Computed values

Task: estimate the PBEsol on HSE06 geometries result for Sc on Si's site next to Si on C's site in 4H-SiC (space group P63mc) (4H polytype, charge 0, spin 1/2, on the quasi-cubic site of C and the quasi-cubic site of Si, about C3v symmetry, nucleus: Si with 3 Si at 2.17 to 2.18 Å and 1 Sc at 2.53 Å, part of the defect and with the most spin).
Answer: net unpaired spin inside the atomic Voronoi polyhedron 0.396 electrons

Q: What does PBEsol on HSE06 geometries give for Lu incorporated on the Hf sublattice (Lu_Hf) in baddeleyite-type HfO₂ (charge +1, spin 1, about C1 symmetry, nucleus: Hf with 7 O at 2.04 to 2.23 Å, 2.14 Å from the atom with the most spin) (remark: a lower, rearranged state exists)?
A: The net unpaired spin inside the atomic Voronoi polyhedron is -0.010 electrons.